DFT results

- Zr2Ge2TeO in P4mm, at 10 GPa: DFT (PBE) (remark: doubtful: the average over energy may be far from the value at the Fermi level itself, and can even change the other way) electronic DOS in a window of about ±0.2 eV centered on the Fermi energy 0.160 states/eV per atom
- NiCoB in No. 69: DFT (PBEsol) electronic DOS in a window of about ±0.2 eV centered on the Fermi energy 0.810 states/eV per atom, spin polarisation of the electronic states near the Fermi level -17.32 %, largest on-site spin moment 0.607 Bohr magnetons
- Zn2Au in No. 139, under uniaxial strain of +2.25% in the [110] direction, other dimensions fixed: DFT (PBE) electronic DOS in a window of about ±0.2 eV centered on the Fermi energy 0.269 states/eV per atom, Fermi-surface average of vF 11.93 10⁵ m/s
- BaSrV2S6 in P-6m2: DFT (PBE) electronic DOS in a window of about ±0.2 eV centered on the Fermi energy 0.685 states/eV per atom, spin polarisation of the electronic states near the Fermi level 81.16 %, largest on-site spin moment 0.851 Bohr magnetons